We ran r2SCAN+rVV10 on an F atom (in F3Ge; bonded to Ge, and to Cu of the surface; one of 2 alike) of reacted GeF4 (split into F3Ge (on Cu) and F (on Cu)) on pristine Cu(111) (adsorbed at an areal density of 1.14/nm²) (remark: other products may be lower) and found that its bond distance R(F–Ge) is 1.81 Å, its F–Cu bond length to the surface is 2.21 Å and its height above the topmost non-hydrogen atom of the adsorbate-free surface is 2.2 Å.
When B on C's site in 4H-SiC (space group P63mc) (4H polytype, charge 0, spin 1/2, on the quasi-cubic site of C, about C1 symmetry, nucleus: Si with 3 C at 1.87 to 1.91 Å and 1 B at 1.97 Å, 1.97 Å from the atom with the most spin) is calculated with DD-PBE0 on HSE06 geometries, the atomic spin population (Voronoi partitioning) is 0.066 electrons.
We ran RPBE on Si substituting for Co at the coincidence interface of B20 CoSi(001) with Ta-terminated WC-type TaN(0001) (1.54 nm² per antisite atom, 8:21 surface unit cells, rotation angle 0°, misfit strains of -0.5% and -1.5% taken up by TaN) (remark: the same calculation in r2SCAN missed its lab check; an idealized interface, with no sites tried inside the TaN; the interface was relaxed in a higher electronic state; the host has moments that may be an artifact; the conductor would break within itself first) and found that its Rice–Wang cohesion change ΔW$_{sep}$ per antisite atom on the TaN fracture surface (negative means embrittling, positive means strengthening) is -0.85 eV.
We ran DFT-PBEsol on a (111)-oriented SrTiO$_3$/LaAlO$_3$ perovskite superlattice (repeat unit of 2 then 2 cation planes, zero applied stress, P1 symmetry, axes a ≤ b ≤ c of the pseudocubic cell) (remark: the same calculation in PBEsol on the r2SCAN+rVV10 structure missed its lab check; functionals give different space groups) and found that its optical relative permittivity parallel to a is 5.28, its ε$_∞$ (E ∥ b) is 5.29 and its ε$_∞$ along c is 5.29.
We ran rev-vdW-DF2//r2SCAN+rVV10 on the etch step (*O)2Si(OH)2 + H2O(g) + H2O(g) → (*O)Si(OH)3 + *OH + H2O(g) (H2O breaking the Si-O back bond, with a second H2O as the proton's relay) on hydroxylated α-quartz SiO$_2$(0001) (9.7 geminal silanols/nm²) (cell area 1.44 nm²) (remark: not checked against measurements) and found that its co-adsorption energy of the two reactant molecules (negative if bound) is -1.08 eV, its ΔE (separated reactants → separated products) is 0.94 eV, its reaction energy from separated reactants to separated products at the most favorable site found is 0.15 eV and its energy of reaction from infinitely separated reactants to surface-bound products prior to desorption is 0.36 eV.
When trichloro(cyclopentadienyl)hafnium adsorbed on silicon (100) surface, 2×1 dimer reconstruction, with one hydrogen atom on each dimer atom (surface cell area 1.18 nm²) is calculated with r2SCAN+rVV10, the nearest-neighbour distance from the molecule's Hf to surface H is 3.00 Å.
We ran r2SCAN+rVV10 on layered hexagonal (held flat) Al0.75Sc0.25N with La on 16.7% of the cation sites (clamped to the wurtzite phase's (0001) plane at -2% biaxial strain, one quasi-random Al28Sc12La8N48 cell) (remark: not checked against measurements) and found that its ΔE vs. wurtzite film is 381.8 meV per formula unit.
We ran r2SCAN+rVV10//rev-vdW-DF2 on the surface reaction NH$_3$_ads + O_ads → NH$_2$_ads + OH_ads on Al-terminated RuAl(100) (remark: not checked against measurements) and found that its surface reaction energy ΔE, each adsorbate in its own cell is -0.44 eV.